Simulation summary

* MgPd5 (Cmmm, no. 65), external pressure of 3 GPa: r2SCAN meta-GGA average volume per atom 14.8 Å³/atom
* I2BrF (C2/m): DSH calculated bandgap energy 2.61 eV
* MnCo3 (Pm-3m, no. 221): DFT-LDA average volume per atom 9.8 Å³/atom
* Si2Sb2TeSe5 (P1): r2SCAN meta-GGA (remark: doubtful: it includes the strain energy of another functional's geometry) mixing energy relative to SiSbTe3 and SiSbSe3 in the R-3 structure 3.153 meV atom⁻¹
* Sr3MgAg2 (P4/mmm): PET-MAD-S 1.6 (machine-learned potential) formation energy from the elements -0.18 eV atom⁻¹
* AuPt2Zn (P4/mmm): HSE06 hybrid DFT formation energy from the elements -0.35 eV atom⁻¹
* Ga2Al4N5P (P3m1, no. 156), under biaxial strain of +2.25% in the (11-20) plane: r2SCAN meta-GGA (remark: without LO-TO splitting) highest Γ-point phonon frequency 778 cm^-1
* Pd2InAl (P6_3/mmc, no. 194): MACE-MPA-0 (machine-learned potential) (remark: without LO-TO splitting) highest Γ-point phonon frequency 258 cm^-1
* Al2SnSe (I-42d), +2% biaxial strain in the (110) plane: vdW-DF2 strain energy 4.881 meV atom⁻¹, mean biaxial stress (tension positive) 1.449 GPa
* Rb2AgAsF6 (Fm-3m, no. 225), with the lattice vectors of Rb2NaAsF6: r2SCAN meta-GGA lowest optical phonon frequency at Γ (imaginary shown as negative) -66.47 cm^-1, ε_∞ (isotropic average) 2.990, zero-frequency electronic refractive index (directional average) 1.729, birefringence Δn (n_e − n_o) 0.000
* BaSr3CaO5 (Cm, no. 8): HSEsol+SOC (remark: doubtful) effective mass of electrons 0.52 m_e
* MgAg2SiTe4 (I-42m): PET-OMat-S+D3(BJ) (machine-learned potential) VRH shear modulus G 13.47 GPa, E_Hill 36.71 GPa, elastic stiffness constant C11 55.10 GPa, elastic stiffness constant C12 40.43 GPa, elastic stiffness constant C13 37.64 GPa, elastic stiffness constant C33 58.26 GPa